Computed values

[HSE06 on r2SCAN geometries] amorphous InGaZnO4 generated with a cooling rate of 3 K/ps, In atom (bonded to 5 O at 2.05 to 2.31 Å), pristine, quenched model 1 (remark: such values missed their lab check, which had only other elements; a learned potential made the glass; the sign means little, as η is near 1): quadrupole coupling C_Q of ¹¹⁵In = -289 MHz